DFT results

gas-phase reaction Ru(CO)4(CNMe) → Ru(CO)4 + CNMe, CNMe: methyl isocyanide | ωB97M-V//PBE0-D3(BJ) (remark: this method missed its lab check) | G(products) − G(reactants) at 700 K and 1 bar 36 kJ mol⁻¹